Within DFT (LDA), MnSe in P63/mmc (on the lattice of MnTe) is found to have a total magnetic moment per atom of 0.00 Bohr magnetons per atom. Ni10SrZr in P6/mmm, no. 191 was studied in DFT-PBEsol, where its total magnetic moment per atom equals 0.25 Bohr magnetons per atom.